DFT results

With r2SCAN, we obtain for Mn7Se8 (space group P-4m2) a bulk modulus of 17 GPa.

Calculations on Al4Pt7Y (space group I4/mmm) with r2SCAN yield a density of 14.09 g/cm³, an energy above competing phases of 49 meV/atom, a cohesive energy of 5.94 eV/atom and a states at Fermi level of 0.32 per eV per atom.

Calculations on La3ScAs4 (space group P63/mmc) with r²SCAN+rVV10 yield a formation energy of -1.62 eV/atom.

Calculations on SiTe2Se2 (space group R-3m) with r²SCAN+rVV10 yield a net magnetic moment of 0.00 μB/atom.

Calculations on ZnCr3B (space group Cmcm) with r2SCAN yield a volume of 11.4 Å³/atom.

Calculations on AlSnNbO6 (space group P321) (no spin) with r²SCAN+U+rVV10 yield a formation energy of -2.76 eV/atom.

Calculations on Mn11Nb2Hf6 (space group P-6m2) with r2SCAN yield a formation energy of -0.14 eV/atom.

With r²SCAN+rVV10, we obtain for RhO2H (space group R3m) a density of 6.15 g/cm³ and a cohesive energy of 4.46 eV/atom.